DFT results

transition-state theory on r2SCAN+rVV10 (no better than guessing on published processes) gives the initial uptake of bis(2,4-dimethylpentadienyl)ruthenium after the inhibitor acetic acid (100 Pa; a layer with a one-molecule gap in each cell wherever it stays) on bare Ru(0001) versus amorphous SiO2 with 4.1 OH per nm² (precursor at 10 Pa) (remark: this method missed its lab check on sticking probabilities; first steps on ideal surfaces, not a film's selectivity; one patch of a glass that a learned potential made; the slab has a lower form; this approach missed its lab check on selectivity; uptake on Ru(0001) is rough; uptake on SiO2 may be too low) a log10 of the uptake rate on Ru(0001) over that on SiO2 (150 °C) of -0.1 and a log10 of the uptake rate on Ru(0001) over that on SiO2 (250 °C) of -0.5.